Calculated properties

With r2SCAN meta-GGA, we obtain for a Hg atom occupying an Al lattice site in AlTa₄C₃ MAX phase (with 12.5% mercury) an electronic density of states near the Fermi level (within about 0.4 eV) of 0.261 states/eV per atom.

With SCAN, we obtain for a neutral O interstitial in TiAl2 (Cmmm) (36-atom cell) an electronic density of states near the Fermi level (within about 0.4 eV) of 0.446 states/eV per atom.

With r2SCAN meta-GGA, we obtain for AlTc₂ (I4/mmm) an electronic density of states near the Fermi level (within about 0.4 eV) of 0.469 states/eV per atom.

Calculations on a Hf atom occupying a Nb lattice site (4-fold site) in Ga₂Nb₃ (P4/mbm) (on 1 of 18 sublattice sites) with r2SCAN meta-GGA yield an electronic density of states near the Fermi level (within about 0.4 eV) of 0.421 states/eV per atom.

Calculations on ZrHf₅CN₅ (P1) with r2SCAN meta-GGA yield an electronic density of states near the Fermi level (within about 0.4 eV) of 0.286 states/eV per atom.

Calculations on a neutral H interstitial in ZrCuSiP (P4/nmm) (32-atom cell) with DFT (PBEsol) yield an electronic density of states near the Fermi level (within about 0.4 eV) of 0.203 states/eV per atom.

Calculations on AlIn₃Pt₂ (Cmmm) with DFT (PBEsol) yield an electronic density of states near the Fermi level (within about 0.4 eV) of 0.394 states/eV per atom.

Calculations on a La atom occupying a Ba lattice site (site 1 of 2) in NbBaO₃ (P6₃/mmc) (on 1 of 6 sublattice sites) with DFT (PBE) yield an electronic density of states near the Fermi level (within about 0.4 eV) of 0.230 states/eV per atom.

With r2SCAN meta-GGA, we obtain for a Sb atom occupying a Te lattice site in 1T-PtTe₂ (with 16.7% antimony) an electronic density of states near the Fermi level (within about 0.4 eV) of 0.269 states/eV per atom.

With DFT (PBE), we obtain for FeMnBa₂O₆ (P4/mmm) an electronic density of states near the Fermi level (within about 0.4 eV) of 0.318 states/eV per atom, a spin polarisation near the Fermi level of 41.30 % and a largest atomic spin magnetic moment of 2.784 μB.

With r2SCAN meta-GGA, we obtain for Hf₂CSn MAX phase an electronic density of states near the Fermi level (within about 0.4 eV) of 0.338 states/eV per atom.

Calculations on GaSn (I-4m2) with r2SCAN meta-GGA yield an electronic density of states near the Fermi level (within about 0.4 eV) of 0.502 states/eV per atom.